Calculated properties

r2SCAN+rVV10 gives GaIn5Pt3Rb (space group R-3m) a net magnetic moment μ of 0.0 μB per atom.
DFT (r2SCAN) predicts that ReScMgN4 (space group Imma) has a net magnetic moment μ of 0.0 μB per atom.
DFT (r2SCAN) predicts that MgNiInTaO6 (space group R3) (remark: the magnetic order is undecided) has a net magnetic moment μ of 0.2 μB per atom.
DFT-PBEsol gives OsBa2O6 (space group Fm-3m) a net magnetic moment μ of 0.0 μB per atom.
r2SCAN+U+rVV10 gives Fe4B6O13 (space group I-42m) a net magnetic moment μ of 0.0 μB per atom.
hybrid DFT (HSE06) gives CuO2 (space group Pbca) a net magnetic moment μ of 0.0 μB per atom.
DFT (r2SCAN) gives Ac4SbSi2O8F (space group P2_1/m) a net magnetic moment μ of 0.0 μB per atom.
DFT (r2SCAN) gives RbCuS2H2 (space group C2) a net magnetic moment μ of 0.0 μB per atom.
DFT (r2SCAN) predicts that NiIrGe2 (space group Pmn21) has a net magnetic moment μ of 0.0 μB per atom.
DFT (r2SCAN) predicts that WNaN2 (space group P6_3/mmc) (remark: the magnetic order is undecided) has a net magnetic moment μ of 0.0 μB per atom.
DFT (r2SCAN) predicts that AlNi2Si (space group Fm-3m) has a net magnetic moment μ of 0.0 μB per atom.
r2SCAN+rVV10 gives Ga2PtNi2La5Si3BrF (space group R3m) (remark: the magnetic order is undecided) a net magnetic moment μ of 0.0 μB per atom.